DFT results

crystal, symmetry, method, "computed gap between occupied and unoccupied bands at the sampled k-points (may overestimate the band gap, reported as 0 below 0.1 eV) [eV]"
BaCoF₄, Cmc2₁, r²SCAN, 1.94
Cd3CoMn8O16, C222, PBE+U, 1.23
Pb₂FeB₂O₆, P2₁/c, PBE+U, 2.77
K₂VPbAs₂, Ibam, GGA-PBE, 0.00
Rb₂EuBe₂F₈, R3̄m, PBE+U, 3.13
Cr₂PdB, I4̄, GGA-PBE, 0.00
RbKCo2O4, P-1, PBE+U, 1.45
PbNiBO₄, Ccc2, PBE+U, 0.00
Na₇Cr₅O₁₂, C2/m, r²SCAN, 0.00
CaCr₂Ge₂O₈, P3̄c1, r²SCAN, 1.49
VMn₂P₁₂, C2/c, GGA-PBE, 0.00
PdMnO₃, Pmma, PBE+U, 0.43
TlCrMo₂O₈, P3̄m1, PBE+U, 3.23
AgGeVO₅, C2/c, PBE+U, 0.45
CsRb₂FeF₅, P4/mbm, PBE+U, 3.93
Sr3RhFeO6, R-3c, PBE+U, 1.50
Rb₂MnSe₂O₆, R3̄m, PBE+U, 3.76
Sr₃CdCrO₆, R3̄c, PBE+U, 1.21
Sr₃FeCoO₆, R3̄c, PBE+U, 2.30
Gd₅Ru₃Al₂, I2₁3, PBE+U, 0.00
TiNiGe₃, Cmmm, GGA-PBE, 0.00
Cs2Ni2Si2O7, P-31m, r²SCAN, 2.85
EuOs₄Bi₁₂, Im3̄, PBE+U, 0.00
CaCo2B2O6, I4cm, r²SCAN, 0.00